DFT results

| Compound | System | Functional | Result |
|---|---|---|---|
| Pca2₁ Hf₀.₂₅Zr₀.₇₅O₂ with 6.25% Ga on cation sites, compensated by vacancies on 1.56% of O sites | stress-free, Zr₂₃Hf₇Ga₂O₆₃ SQS supercell, one configuration | DFT (LDA) | direction-averaged clamped-strain static permittivity 26.9; clamped static relative permittivity along a (long axis) 21.0; constant-strain static dielectric constant, b-axis component 26.8; clamped static relative permittivity along the polar axis c 32.8 |
| monoclinic (P21/c) HfO2 with C on 1.56% of the anion sites and compensating vacancies on 1.56% of the O sites | stress-free, Hf32CO62 cell | r2SCAN+rVV10 | direction-averaged clamped-strain static permittivity 17.3; lowest principal clamped static permittivity ε^S 14.7; middle eigenvalue of the static dielectric tensor at fixed strain 18.0; highest principal static relative permittivity at constant strain 19.1 |